Computed values

Q: What does DFT (PBEsol) give for SrTiO<sub>3</sub> (perovskite, 8 f.u. cell, 2 Hf in place of Ti) (one quasi-random cell, stress-free, space group Cc, pseudocubic axes a ≤ b ≤ c, single domain at 0 K and fixed strain) (remark: the same calculation in r2SCAN+rVV10 missed its lab check; functionals give different space groups; seems to include a switch that may be irreversible; the cell is polar, so this may be a frozen ferroelectric's response; omits the quantum motion that keeps real SrTiO3 non-polar)?
A: The large-signal ε<sub>r</sub> (E ∥ b, ±1 MV/cm) is 170, the electric-field-induced polarisation at 1 MV/cm along the stiffer of +b and −b is 8.66 μC cm⁻², the stored energy density ∫E dP from 0 to 1 MV/cm along b, on the stiffer side of the P–E curve is 3.66 J/cm³, the induced dipole moment per unit volume at 1 MV/cm along the dielectrically softer sense of b is 21.35 μC cm⁻² and the charged energy density for a b-axis field of 1 MV/cm with the dielectrically softer polarity is 3.64 J/cm³.

Task: estimate the PBEsol ΔSCF on HSE06 geometries result for a Si atom (bonded to 4 O at 1.58 to 1.62 Å; 4.8 Å into the amorphous SiO2 from the interface) in a stack of SiO<sub>2</sub>-on-Si<sub>3</sub>N<sub>4</sub> structure (remark: atoms' shifts narrowly missed their lab check; one small model of the interface; the frozen core made Si's shifts 12% too large in test molecules; includes this model's interface dipole).
Answer: Si 2p binding energy shift relative to the average inside the amorphous Si<sub>3</sub>N<sub>4</sub> 1.27 eV, Si 2p BE shift due to initial-state effects, relative to the average BE inside the a-Si<sub>3</sub>N<sub>4</sub> layer 0.21 eV and ΔBE(Si 2p) from final-state screening (vs. a-Si<sub>3</sub>N<sub>4</sub> interior average) 1.06 eV

Q: What does one-shot HSE06 on r²SCAN+rVV10 orbitals and geometries give for a free-standing (100) film of 8 cation layers cut from anatase (I41/amd) TiO2 (2×1 cell, with 4 HCl taken up on each face per 72 Å² cell) (remark: not checked against measurements; sensitive to the arrangement of H; one-shot gaps come out too wide in this compound; the k-mesh can miss a band edge)?
A: The electron affinity χ (two-surface average) is 4.88 eV and the computed band gap E<sub>g</sub> (counting any surface states) is 3.64 eV.

Task: estimate the r²SCAN with HSE06 band edges result for interstitial Au in MgO (Fm-3m) (remark: a lower state may be missing; spin-orbit coupling matters here, and is left out; less sure for a partly filled d or f shell; an unsure finite-size correction; the host's gap may be too narrow).
Answer: E(+3/+2) - E<sub>VBM</sub> 0.83 eV, E<sub>CBM</sub> - E(+3/+2) 5.71 eV, E(+2/+1) - E<sub>VBM</sub> 1.13 eV and E<sub>CBM</sub> - E(+2/+1) 5.40 eV

Q: What does r²SCAN + T-matrix and Boltzmann transport give for C replacing O in cubic In<sub>2</sub>O<sub>3</sub> (net charge -1, 1 unpaired e⁻, 1E20 defects/cc, free-carrier scattering omitted) (remark: this method missed its lab check on dopants that give free carriers; the defect's scattering is probably a little low; leaves out scattering by the defect's spin or reorientation; the change in the bonds probably reaches beyond the atoms calculated)?
A: The average rate of phonon scattering by defects at 0.5 THz is 0.029 ns⁻¹, the average rate of phonon scattering by defects at 1 THz is 0.47 ns⁻¹, the average rate of phonon scattering by defects at 1.5 THz is 2.6 ns⁻¹, the average rate of phonon scattering by defects at 2 THz is 10 ns⁻¹, the average rate of phonon scattering by defects at 3 THz is 38 ns⁻¹ and the average rate of phonon scattering by defects at 4 THz is 40 ns⁻¹.

Q: What does HSE06 on r²SCAN geometries give for an O atom (bonded to 2 In, 1 Ga and 1 Zn; 2.89 Å from the defect) at an O vacancy holding one H (charge +1; as H on metal; the missing O was bonded to 3 In; nearest metals In at 2.0 Å, In at 2.1 Å, In at 2.3 Å, Zn at 3.1 Å and In at 3.1 Å) in amorphous InGaZnO4 (remark: such values missed their lab check; a learned potential made the glass)?
A: The ¹⁷O quadrupole coupling constant (C_Q) is 2.23 MHz.

Q: What does LC-ωPBE-D3(BJ)/SMD//B3LYP-D4 give for the aqueous cleavage of the Si-O bond of SiF3-OPO(OH)2 (a cluster model of phosphosilicate glass) by HF with H3O⁺ (3 additional explicit water molecules, 1 M preassociated etchant, associative pathway) (remark: this method missed its lab check)?
A: The Gibbs energy ΔG of the post-reactive complex relative to the reactants at infinite separation (25 °C) is -16.1 kJ mol⁻¹.

Task: estimate the r²SCAN with semicore states result for a Ga atom (bonded to 4 O at 1.81 to 1.89 Å) (the lower in coupling of 2 such) in amorphous oxide of Ga and Zn in the atomic ratio 1:2 (defect-free, melt-quenched sample 1) (remark: such values missed their lab check; a learned potential made the glass; the sign means little, as η is near 1).
Answer: ⁷¹Ga quadrupole coupling C_Q (eQV_zz/h) -11.0 MHz

Q: What does B2GP-PLYP-D3(BJ)//ωB97X-D3(BJ) give for the gas-phase dissociation Si(nPr)Cl3 → SiCl3 + nPr (remark: not checked against measurements)?
A: The BDE(0 K) is 3.83 eV.

Task: estimate the PBEsol on r²SCAN geometries result for the recoil ejection of Al from the surface of bare NiAl(110) (kick along the outward normal to the Al atom, which has 6 Al-Ni and 4 Al-Al bonds to the surface and is outermost, 0.92 nm² cell at 0 K) (remark: not checked against measurements).
Answer: ΔE for removal of neutral Al to infinity (all atoms frozen) 6.45 eV

Task: estimate the r2SCAN meta-GGA result for an O atom (bonded to 2 In and 2 Ga; 2.84 Å from the defect) at an O vacancy (charge +2; the missing O was bonded to 2 In and 1 Ga; nearest metals In at 2.1 Å, In at 2.2 Å, Ga at 2.2 Å, In at 3.2 Å and In at 3.9 Å) in amorphous In-Ga-Zn-O (In:Ga:Zn = 4:1:1) (remark: such values missed their lab check; a learned potential made the glass).
Answer: ¹⁷O quadrupole coupling constant (C_Q) -3.06 MHz and EFG asymmetry parameter η 0.79

Q: What does r²SCAN-D4//PBE0-D3(BJ) give for the gas-phase reaction SeI2 → SeI + I (remark: spin-orbit coupling is treated only roughly)?
A: The DH_298 (bond dissociation enthalpy) is 144.9 kJ mol⁻¹.